{"formula": "BeCP2", "sg": "I-42d", "xc": "r2SCAN+rVV10", "net moment [μB per atom]": 0.00}
{"formula": "3R-MoSeS", "sg": "R3m", "xc": "vdW-DF-cx", "net moment [μB per atom]": 0.00}
{"formula": "CaCuP", "sg": "P63/mmc", "xc": "r2SCAN meta-GGA", "net moment [μB per atom]": 0.00}
{"formula": "Pd2Be17", "sg": "P-6m2", "xc": "r2SCAN meta-GGA", "net moment [μB per atom]": 0.00}